First-principles data

LaZnGe in Imma / MACE-MPA-0 (machine-learned potential) / isotropic shear modulus μ (Hill approximation): 34.03 GPa / Hill-averaged Young's modulus: 86.23 GPa / Voigt-Reuss-Hill Poisson ratio ν_VRH: 0.267 / polycrystalline P-wave velocity: 4.077 km s⁻¹ / polycrystalline transverse sound velocity: 2.299 km s⁻¹ / θD from elastic constants: 264.7 K
WMoRu2 in Pmmm / PET-OMAD-S (machine-learned potential) / isotropic shear modulus μ (Hill approximation): 106.7 GPa / Hill-averaged Young's modulus: 286.2 GPa / Voigt-Reuss-Hill Poisson ratio ν_VRH: 0.342 / polycrystalline P-wave velocity: 5.661 km s⁻¹ / polycrystalline transverse sound velocity: 2.775 km s⁻¹ / θD from elastic constants: 381.0 K
yttrium zirconium tin carbide (YZrSnC) in No. 187 / PET-OMAD-S (machine-learned potential) / isotropic shear modulus μ (Hill approximation): 60.85 GPa / Hill-averaged Young's modulus: 152.3 GPa / elastic tensor component C11: 177.8 GPa / elastic tensor component C12: 67.25 GPa / elastic tensor component C13: 57.00 GPa / elastic tensor component C33: 199.6 GPa
magnesium scandium hafnium oxide (MgSc2HfO6) in No. 148 / PET-OMAD-S+D3(BJ) (machine-learned potential) / isotropic shear modulus μ (Hill approximation): 78.50 GPa / Hill-averaged Young's modulus: 195.3 GPa / elastic tensor component C11: 356.2 GPa / elastic tensor component C12: 130.4 GPa / elastic tensor component C13: 50.58 GPa / elastic tensor component C33: 134.3 GPa
Sc-Pd-Cu compound ScPdCu in No. 107 / PET-MAD-S 1.6 (machine-learned potential) / isotropic shear modulus μ (Hill approximation): 43.35 GPa / Hill-averaged Young's modulus: 114.0 GPa / elastic tensor component C11: 126.9 GPa / elastic tensor component C12: 90.37 GPa / elastic tensor component C13: 81.01 GPa / elastic tensor component C33: 172.9 GPa
Pb2HfGeN4 in No. 8 / SevenNet-0 (machine-learned potential) / isotropic shear modulus μ (Hill approximation): 24.59 GPa / Hill-averaged Young's modulus: 65.52 GPa / Voigt-Reuss-Hill Poisson ratio ν_VRH: 0.332 / polycrystalline P-wave velocity: 3.309 km s⁻¹ / polycrystalline transverse sound velocity: 1.659 km s⁻¹ / θD from elastic constants: 216.5 K
potassium copper arsenide (KCu2As2) in No. 139 / PET-OMat-S (machine-learned potential) / isotropic shear modulus μ (Hill approximation): 25.94 GPa / Hill-averaged Young's modulus: 67.54 GPa / elastic tensor component C11: 105.8 GPa / elastic tensor component C12: 23.39 GPa / elastic tensor component C13: 40.93 GPa / elastic tensor component C33: 89.27 GPa
SnGe4Si in No. 156 / MACE-MPA-0 (machine-learned potential) / isotropic shear modulus μ (Hill approximation): 30.35 GPa / Hill-averaged Young's modulus: 78.72 GPa / elastic tensor component C11: 108.2 GPa / elastic tensor component C12: 44.17 GPa / elastic tensor component C13: 39.39 GPa / elastic tensor component C33: 118.9 GPa
ordered Ga0.6Al0.4P0.2As0.8 in No. 160 / PET-MAD-S 1.6 (machine-learned potential) / isotropic shear modulus μ (Hill approximation): 41.57 GPa / Hill-averaged Young's modulus: 103.6 GPa / elastic tensor component C11: 131.6 GPa / elastic tensor component C12: 40.29 GPa / elastic tensor component C13: 32.16 GPa / elastic tensor component C33: 141.4 GPa
Pd-In-Cu compound Pd5In2Cu in No. 139 / SevenNet-0 (machine-learned potential) / isotropic shear modulus μ (Hill approximation): 35.30 GPa / Hill-averaged Young's modulus: 97.55 GPa / elastic tensor component C11: 184.4 GPa / elastic tensor component C12: 102.8 GPa / elastic tensor component C13: 125.5 GPa / elastic tensor component C33: 161.1 GPa
ordered BaZn1.5Cd0.5O3 in No. 5 / MACE-MPA-0 (machine-learned potential) / isotropic shear modulus μ (Hill approximation): 40.67 GPa / Hill-averaged Young's modulus: 105.4 GPa / largest normal-mode wavenumber at the simulation cell's Brillouin-zone center: 514.7 1/cm / energy of mixing ΔE_mix (reference states: BaZn2O3 and BaCd2O3, both in space group Immm): 15.01 meV per atom / Voigt-Reuss-Hill Poisson ratio ν_VRH: 0.296 / polycrystalline P-wave velocity: 4.692 km s⁻¹
Pd-In-Sn compound PdInSn in No. 216 / PET-OMAD-S (machine-learned potential) / isotropic shear modulus μ (Hill approximation): 25.25 GPa / Hill-averaged Young's modulus: 68.85 GPa / elastic tensor component C11: 117.2 GPa / elastic tensor component C12: 67.67 GPa / elastic tensor component C44: 25.56 GPa / Voigt-Reuss-Hill Poisson ratio ν_VRH: 0.364
ordered Ba0.5Ca0.5MoO4 in No. 82 / PBEsol / isotropic shear modulus μ (Hill approximation): 27.59 GPa / Hill-averaged Young's modulus: 73.15 GPa / largest normal-mode wavenumber at the simulation cell's Brillouin-zone center: 885.1 1/cm / energy of mixing ΔE_mix (reference states: CaMoO4 and BaMoO4, both in space group I41/a): 29.81 meV per atom / Voigt-Reuss-Hill Poisson ratio ν_VRH: 0.326 / polycrystalline P-wave velocity: 4.759 km s⁻¹
Zr-Mo compound ZrMo5 in No. 65 / PET-OMAD-S (machine-learned potential) / isotropic shear modulus μ (Hill approximation): 75.84 GPa / Hill-averaged Young's modulus: 203.8 GPa / Voigt-Reuss-Hill Poisson ratio ν_VRH: 0.344 / polycrystalline P-wave velocity: 5.687 km s⁻¹ / polycrystalline transverse sound velocity: 2.776 km s⁻¹ / θD from elastic constants: 368.0 K
Na2SiSeO6 in No. 146 / SevenNet-0 (machine-learned potential) / isotropic shear modulus μ (Hill approximation): 48.03 GPa / Hill-averaged Young's modulus: 122.5 GPa / elastic tensor component C11: 239.0 GPa / elastic tensor component C12: 85.74 GPa / elastic tensor component C13: 21.06 GPa / elastic tensor component C33: 139.0 GPa
ordered LiBaP0.5As0.5 in No. 187 / MACE-MPA-0 (machine-learned potential) / isotropic shear modulus μ (Hill approximation): 25.39 GPa / Hill-averaged Young's modulus: 63.92 GPa / elastic tensor component C11: 86.37 GPa / elastic tensor component C12: 32.34 GPa / elastic tensor component C13: 27.39 GPa / elastic tensor component C33: 58.77 GPa
Ba4SbTe2Br in No. 139 / SevenNet-l3i5 (machine-learned potential) / isotropic shear modulus μ (Hill approximation): 8.23 GPa / Hill-averaged Young's modulus: 22.03 GPa / elastic tensor component C11: 55.73 GPa / elastic tensor component C12: 9.28 GPa / elastic tensor component C13: 8.68 GPa / elastic tensor component C33: 41.60 GPa
Ga3Al3P2As4 in No. 156 / PET-MAD-S 1.6 (machine-learned potential) / isotropic shear modulus μ (Hill approximation): 43.07 GPa / Hill-averaged Young's modulus: 107.5 GPa / elastic tensor component C11: 134.1 GPa / elastic tensor component C12: 47.26 GPa / elastic tensor component C13: 29.66 GPa / elastic tensor component C33: 157.3 GPa
ordered GaAs0.8Sb0.2 in No. 44 / PBEsol / isotropic shear modulus μ (Hill approximation): 39.93 GPa / Hill-averaged Young's modulus: 99.25 GPa / Voigt-Reuss-Hill Poisson ratio ν_VRH: 0.243 / empirically estimated Vickers hardness: 6.029 GPa / polycrystalline P-wave velocity: 4.674 km s⁻¹ / polycrystalline transverse sound velocity: 2.724 km s⁻¹
cesium potassium zinc arsenide (Cs2K2ZnAs2) in No. 166 / SevenNet-0 (machine-learned potential) / isotropic shear modulus μ (Hill approximation): 5.88 GPa / Hill-averaged Young's modulus: 15.08 GPa / elastic tensor component C11: 18.11 GPa / elastic tensor component C12: 7.33 GPa / elastic tensor component C13: 5.93 GPa / elastic tensor component C33: 31.27 GPa
ordered Sr0.5Ca0.5Cl in No. 166 / HSE06 / isotropic shear modulus μ (Hill approximation): 7.42 GPa / Hill-averaged Young's modulus: 20.19 GPa / elastic tensor component C11: 34.93 GPa / elastic tensor component C12: 15.33 GPa / elastic tensor component C13: 21.37 GPa / elastic tensor component C33: 31.41 GPa
francium lutetium fluoride (Fr3LuF6) in No. 87 / PET-MAD-S 1.6+D3(BJ) (machine-learned potential) / isotropic shear modulus μ (Hill approximation): 8.53 GPa / Hill-averaged Young's modulus: 23.52 GPa / elastic tensor component C11: 42.84 GPa / elastic tensor component C12: 29.85 GPa / elastic tensor component C13: 22.11 GPa / elastic tensor component C33: 58.17 GPa
Zr-Ti-Ni compound Zr2TiNi in No. 123 / EAM (force field) / isotropic shear modulus μ (Hill approximation): 42.42 GPa / Hill-averaged Young's modulus: 113.5 GPa / elastic tensor component C11: 152.4 GPa / elastic tensor component C12: 87.06 GPa / elastic tensor component C13: 107.1 GPa / elastic tensor component C33: 140.3 GPa
LaYO2Te in No. 107 / PET-OMat-S (machine-learned potential) / isotropic shear modulus μ (Hill approximation): 27.72 GPa / Hill-averaged Young's modulus: 73.87 GPa / elastic tensor component C11: 163.7 GPa / elastic tensor component C12: 39.63 GPa / elastic tensor component C13: 33.54 GPa / elastic tensor component C33: 126.1 GPa